DFT results

## surface reaction Al(CH<sub>3</sub>)<sub>2</sub>Br* → Al(CH<sub>3</sub>)<sub>2</sub>* + Br* on aluminum-terminated D023-ZrAl<sub>3</sub>(110)
optB88-vdW//rev-vdW-DF2 results
remark: this method puts whole depositions too far uphill
reaction energy (each species adsorbed separately): -0.01 eV

## Ru(0001) with a terrace I coverage of 1.0 nm⁻², etch step *Ru + *I → RuI(g) (the Ru is an adatom, and takes I from the terrace), 1.01 nm² cell
RPBE//r2SCAN+rVV10 results
remark: not checked against measurements; its electronic state is in doubt; the open-shell product is less sure
reaction energy (to the separated products): 4.72 eV
desorption energy of the gaseous product: 4.41 eV

## reaction Ni(CH3CH(CH2)CH3)Cl* → NiCl* + CH3CH(CH2)CH3* on Al-terminated Ni2Al3(10-11)
RPBE//rev-vdW-DF2 results
remark: this method puts whole depositions too far uphill
reaction energy (each species adsorbed separately): -0.43 eV

## the reaction HfF* → Hf* + F* on Hf/N-terminated HfN(100)
optB88-vdW//rev-vdW-DF2 results
remark: this method puts whole depositions too far uphill
reaction energy (each species adsorbed separately): 0.52 eV

## dissociation of adsorbed HI into adsorbed H and I on Co/Si-terminated CoSi<sub>2</sub>(110)
rev-vdW-DF2 results
remark: not checked against measurements
reaction energy (each species adsorbed separately): -1.24 eV

## H-terminated Ge(111) (one H per surface Ge atom), etch step (*Ge)SiHF2 → *GeF + SiHF(g) (SiHF leaving), 1.25 nm² cell
rev-vdW-DF2//r2SCAN+rVV10 results
remark: r2SCAN+rVV10 missed its lab check on desorption
reaction energy (to the separated products): 3.31 eV

## reaction Ru(acac)2(CO)2* → Ru(CH3C(O)CC(CH3)O)(acac)(CO)2* + H* on Al-terminated RuAl(100), acac: acetylacetonate
optB88-vdW//rev-vdW-DF2 results
remark: this method puts whole depositions too far uphill; a bond is so stretched that an adsorbate may be little more than its pieces
reaction energy (each species adsorbed separately): -0.29 eV

## dissociation of adsorbed SiH<sub>2</sub>I<sub>2</sub> into SiH<sub>2</sub>I* and I* on Si-terminated MoSi<sub>2</sub>(112) (tetragonal phase) bearing 1.8 C<sub>6</sub>H<sub>6</sub> per nm², 1.65 nm² cell
rev-vdW-DF2 results
remark: not checked against measurements; an adsorbed state may be short-lived
reaction energy (each species adsorbed separately): -1.16 eV